## NiMo (P2_1/m, No. 11)
DFT-r2SCAN results
field gradient Vzz (Mo): 5.03 ×10²¹ V/m²
field gradient's asymmetry (Mo): 0.81
quadrupole coupling size (Mo): 2.68 MHz
highest NQR line (Mo): 0.731 MHz
field gradient Vzz (Ni): -0.62 ×10²¹ V/m²
field gradient's asymmetry (Ni): 0.95

## CdK2Ge2O6 (C222_1, No. 20)
DFT-r2SCAN results
field gradient Vzz (Ge): -8.38 ×10²¹ V/m²
field gradient's asymmetry (Ge): 0.45
quadrupole coupling size (Ge): 39.7 MHz
highest NQR line (Ge): 6.51 MHz

## CrRbP2Se6S (C2, No. 5)
r²SCAN+rVV10 shifted to the HSE06 gap results
calculated onset above band gap: 0.06 eV
onset of direct absorption at 10 per μm: 2.81 eV
direct absorption at 589 nm: 0.00 per μm
efficiency of an ideal solar cell 0.5 μm thick by direct absorption: 12.2 %

## 36H-SiC
DFT-r2SCAN results
energy of formation: -0.30 eV/atom
observed: SiC (phase not stated): formation enthalpy = -65.3 kJ/mol (298 K, marked uncertain)